Calculated properties

rev-vdW-DF2 gives Hf(CH3O) adsorbed on Si-terminated HfSi(210) (axes b < c < a) a shortest bond from adsorbate Hf to surface Si of 2.50 Å, a shortest bond from adsorbate Hf to surface Hf of 3.06 Å, a shortest bond from adsorbate O to surface Hf of 2.22 Å, a C-H bond length within the adsorbate of 1.10 Å, a Hf-O bond length within the adsorbate of 2.05 Å and a C-O bond length within the adsorbate of 1.43 Å.